Calculated properties

- bare Mo(110) surface, butanal adsorbed, A = 1.12 nm², P = 10 Pa: transition-state theory on optB88-vdW//r2SCAN+rVV10 (remark: not checked against measurements) base-10 logarithm of the equilibrium fractional coverage of the intact adsorbate at 250 °C, without reactions 0.0
- cubic TiN (#225), freestanding [110]-oriented nanowire, 0.75 nm in diameter,, Ti7N7 per period, 14 atoms in total: RPBE on rescaled r2SCAN geometries Fermi-level DOS per atom 0.400 states/(eV atom)